Simulation summary

With PET-OMat-S (machine-learned potential), we obtain for Sr2NiO3Cl in P4/nmm a V/N of 16 Å^3/atom.

With SG4, we obtain for monoclinic CuHgAlSe3 in Cm a V/N of 24 Å^3/atom.